r²SCAN+U run on Mg₂₄CrV₅O₃₀ (C2/m, monoclinic) finished: formation energy per atom = -2.8 eV atom⁻¹
r²SCAN run on ZrGeSi(110) surface (Fdd2, orthorhombic) finished: surface energy per unit area = 1.5 J/m^2
r²SCAN+rVV10 run on Ru₂ZrGe (Fm3̄m, cubic) finished: net magnetization = 0.0 μB per atom
r²SCAN+rVV10 run on Re₃As₇ (Im3̄m, cubic), treated as non-magnetic finished: mass density = 10.67 g cm⁻³, cohesive energy (E_coh) = 4.59 eV atom⁻¹, Fermi-level density of states = 0.559 per eV per atom